| crystal | system | theory | remark | result |
|---|---|---|---|---|
| interstitial hydrogen near the interface between amorphous HfO2 and the underlying amorphous InGa3Zn2O8 | 0.9 Å into the amorphous InGa3Zn2O8 from interface 1, bonded to 1 O at charge +1, bonded to 1 O at charge -1 | TASK | one site in one model; a metastable level in HSE06; the glass itself may hold the carrier; includes a wider rearrangement of the stack; the H stays a proton, with its electrons on the stack's own atoms; the same calculation in HSE06 missed its lab check | (0/-1) charge transition level above the VBM of amorphous InGa3Zn2O8 2.06 eV |
| interstitial hydrogen near the interface between amorphous Al2O3 and the underlying amorphous InGa3Zn2O8 | 2.6 Å into the amorphous Al2O3 from interface 1, bonded to 1 O at charge +1, bonded to 1 Al at charge -1 | HSE06 | one site in one model; one charge is only metastable; this method missed its lab check | (+1/0) charge transition level above the VBM of amorphous InGa3Zn2O8 5.82 eV; thermodynamic transition level (+1/0), energy below the conduction band minimum of amorphous InGa3Zn2O8 -2.96 eV; (+1/0) charge transition level above the VBM of amorphous Al2O3 5.52 eV; thermodynamic transition level (+1/0), energy below the conduction band minimum of amorphous Al2O3 -0.08 eV; (+1/-1) charge transition level above the VBM of amorphous InGa3Zn2O8 4.08 eV; thermodynamic transition level (+1/-1), energy below the conduction band minimum of amorphous InGa3Zn2O8 -1.22 eV |